Calculated properties

With r2SCAN, we obtain for copper substituted for silicon at the (101) twin boundary in MnP-structured NiSi (areal solute density 0.99 atoms/nm²) (remark: a lower structure may exist) a minimum Cu-Ni distance of 2.47 angstrom, a minimum Cu-Si distance of 2.51 angstrom, a copper solute charge by Bader partitioning of 0.05 e and a segregation-induced normal expansion of the grain boundary, relative to the undecorated boundary of -0.01 angstrom.

Calculations on La replacing Sc (La_Sc) in cubic ScAl in Pm3̄m, cubic (chemical potentials bounded by the elemental phases or spontaneous vacancy formation, competing compounds not considered) with r2SCAN (remark: not checked against measurements; may not be converged with the cell's size) yield a solution energy of La under Sc-rich conditions, relative to bulk La of 0.95 eV and a solution energy of La under Al-rich conditions, relative to bulk La of -0.03 eV.

Calculations on a surface Al atom (bonded to 3 O, and to Ru of the adsorbate; 0.5 Å below the adsorbate-free surface's top heavy atom) beside intact adsorbed RuCp2 on bare amorphous Al2O3 (coverage 0.90 per nm²) with r2SCAN on r2SCAN+rVV10 geometries (remark: one small patch, and a learned potential made the glass; a bond of the surface opens) yield a Bader charge on Al in the ground state of 2.40 e and a Bader charge on Al in the core-hole state, including the charge of the hole of 2.40 e.

With rev-vdW-DF2, we obtain for Rh(acac)(cod) adsorbed on Rh(211) precovered with 7.9 NH per nm² (1.78 nm² cell, acac: acetylacetonate, cod: 1,5-cyclooctadiene) a maximum C–C bond distance in the adsorbate of 1.54 angstrom, a d(Rh–O) in the adsorbate of 2.06 angstrom, a d(C–O) in the adsorbate of 1.29 angstrom and a longest rhodium-carbon bond length in the adsorbate of 2.13 angstrom.